First-principles data

amorphous InGaO_x (In/Ga = 1/5), O atom (neighbours Ga at 1.81 Å (which has 3 O), Ga at 1.89 Å (4 O), In at 2.36 Å (6 O); 2.26 Å from the defect) at an O vacancy (charge +1; the missing O was bonded to 3 Ga; nearest metals Ga at 1.7 Å, Ga at 1.9 Å, Ga at 2.3 Å, In at 3.5 Å and Ga at 3.7 Å); LAK on r2SCAN geometries (remark: a learned potential made the glass; this form is never the stable one in HSE06); local s spin magnetization inside the PAW sphere: 0.004 electrons; on-site p spin magnetisation within the PAW radius: 0.089 electrons